Computed values

At the HSE06 level, BaPRbS4 (No. 62) shows a total magnetic moment per atom of 0.00 μB per atom.
At the r2SCAN+rVV10 level, BBaS3 (No. 14) shows a compression modulus of 30 GPa.